First-principles data

Calculations on GeSi7 (space group No. 146) (+3.38% shear strain between [1-100] and [0001]) with PBE yield a density of states within about 0.2 eV of the Fermi level of 0.119 states/eV per atom.
With TPSS, we obtain for TaRuN2 (space group P3m1) (on the lattice of TaNbN2) a density of states within about 0.2 eV of the Fermi level of 0.630 states/eV per atom and a mean Fermi velocity of 3.178 10⁵ m/s.